Calculated properties

- substrate-free ZrO2 film 6 cation layers thick, cut parallel to the (101) plane of the tetragonal P42/nmc crystal, hkl for a 3.6 × 3.6 × 5.2 Å cell, adsorbate-free, 2 Zr → Nd substitution + 1 O vacancy per 45 Å² cell, Nd in cation layer 2 (surface = 1): r2SCAN+rVV10 (remark: not checked against measurements) layer-resolved mean bond-vector change on doping, cation layer 1 from the dopant side 0.54 Å, layer-resolved mean bond-vector change on doping, cation layer 2 from the dopant side 0.38 Å, layer-resolved mean bond-vector change on doping, cation layer 3 from the dopant side 0.15 Å, layer-resolved mean bond-vector change on doping, cation layer 4 from the dopant side 0.06 Å, layer-resolved mean bond-vector change on doping, cation layer 5 from the dopant side 0.03 Å, layer-resolved mean bond-vector change on doping, cation layer 6 from the dopant side 0.04 Å